PBE gives a (11$\bar{2}$0) slab of AgAl$_6$ (R$\bar{3}$, No. 148) (3.8 Å thin film) an electronic density of states near the Fermi level (within about 0.2 eV) of 0.361 states/eV per atom.

LDA gives PtPdSi2 (Pmn21) an electronic density of states near the Fermi level (within about 0.2 eV) of 0.246 states/eV per atom.

LDA gives the (111) surface of Al (Fm-3m) (6.9 Å film) (remark: doubtful) an electronic density of states near the Fermi level (within about 0.2 eV) of 0.353 states/eV per atom.

LDA gives MgPb (P4/mmm, No. 123) an electronic density of states near the Fermi level (within about 0.2 eV) of 0.417 states/eV per atom and a mean carrier speed at the Fermi energy of 12.84 10⁵ m/s.

LDA gives a (110) film of LiAl (about 11 Å thick) an electronic density of states near the Fermi level (within about 0.2 eV) of 0.238 states/eV per atom.

PBEsol gives a (11$\bar{2}$0) slab of CoAuIn$_2$Al$_2$ (R$\bar{3}$m, No. 166) (8.4 Å thin film) (remark: doubtful) an electronic density of states near the Fermi level (within about 0.2 eV) of 0.637 states/eV per atom.

PBEsol predicts that NiCuAl (I4mm) has an electronic density of states near the Fermi level (within about 0.2 eV) of 0.447 states/eV per atom, a second-order elastic constant C$_{11}$ of 179.6 GPa, a second-order elastic constant C$_{12}$ of 180.6 GPa, a second-order elastic constant C$_{13}$ of 153.9 GPa, a second-order elastic constant C$_{33}$ of 215.2 GPa and a second-order elastic constant C$_{44}$ of 121.0 GPa.

r2SCAN+rVV10 predicts that PdNiGaAs (Pmn2$_1$, No. 31) has an electronic density of states near the Fermi level (within about 0.2 eV) of 0.294 states/eV per atom.

r2SCAN+rVV10 gives a (001) slab of Al$_2$Cu (C2/m, No. 12) (9.0 Å thin film) an electronic density of states near the Fermi level (within about 0.2 eV) of 0.325 states/eV per atom.

LDA gives the (11-20) surface of Au2AgSn (P-6m2) (8.3 Å film) an electronic density of states near the Fermi level (within about 0.2 eV) of 0.301 states/eV per atom.

PBEsol gives a film with its surfaces parallel to the (001) planes of Cu$_3$Al$_2$ (thickness ≈ 10 Å, indexed as {103} in the underlying tetragonal cell, Co substituted for the outermost Al) (remark: doubtful) an electronic density of states near the Fermi level (within about 0.2 eV) of 0.789 states/eV per atom.

PBEsol gives a (100) slab of ordered Ga$_{0.5}$Al$_{0.5}$ (Cmmm, No. 65) (6.1 Å thin film) an electronic density of states near the Fermi level (within about 0.2 eV) of 0.467 states/eV per atom.

LDA (VWN) gives a 2D form of HfTe$_2$ (P$\bar{3}$m1, No. 164) (5-layer) an electronic density of states near the Fermi level (within about 0.2 eV) of 0.302 states/eV per atom.

WC predicts that a film with its surfaces parallel to the (0001) planes of Pt$_2$Ga$_3$ (about 10 Å thick, with germanium in place of the outermost gallium) has an electronic density of states near the Fermi level (within about 0.2 eV) of 0.475 states/eV per atom.

r2SCAN gives the (010) surface of TaNbAsP (Imm2) (8.5 Å film) an electronic density of states near the Fermi level (within about 0.2 eV) of 0.676 states/eV per atom.

PBE predicts that the (001) surface of MnP-type NiSi (Pnma) (8.4 Å film) has an electronic density of states near the Fermi level (within about 0.2 eV) of 0.528 states/eV per atom.

r2SCAN gives a (111) slab of Ru$_2$P (Fm$\bar{3}$m, No. 225) (9.5 Å thin film) an electronic density of states near the Fermi level (within about 0.2 eV) of 1.256 states/eV per atom.

LDA predicts that the (311) surface of Ru (Fm-3m) (13.5 Å film) has an electronic density of states near the Fermi level (within about 0.2 eV) of 1.178 states/eV per atom.

r2SCAN predicts that a (110) slab of Hf$_2$Ni$_3$Si$_4$ (Cmce, No. 64) (4.8 Å thin film) has an electronic density of states near the Fermi level (within about 0.2 eV) of 0.472 states/eV per atom.

WC gives a (111) slab of alpha-Sn (15.1 Å thick hydrogen-passivated film) an electronic density of states near the Fermi level (within about 0.2 eV) of 0.030 states/eV per atom and a surface energy γ relative to the bulk crystal and gas-phase H$_2$ of 0.405 J m⁻².

PBE predicts that a (110) slab of AuCdSb (F$\bar{4}$3m, No. 216) (11.8 Å thin film) has an electronic density of states near the Fermi level (within about 0.2 eV) of 0.352 states/eV per atom.

PBE+D4 predicts that the (001) surface of Mg2ZnSi2 (P2/c) (6.7 Å film) (remark: doubtful) has an electronic density of states near the Fermi level (within about 0.2 eV) of 0.244 states/eV per atom.

r2SCAN+SOC predicts that a (110) slab of HfPdBi (I4mm, No. 107) (7.2 Å thin film) has an electronic density of states near the Fermi level (within about 0.2 eV) of 0.755 states/eV per atom.

PBEsol gives a (001) slab of Mn$_2$Co (Fmmm, No. 69) (12.0 Å thin film) an electronic density of states near the Fermi level (within about 0.2 eV) of 1.873 states/eV per atom, a spin polarization near the Fermi level of 20.21 % and a maximum spin magnetic moment on a single atom of 1.950 Bohr magnetons.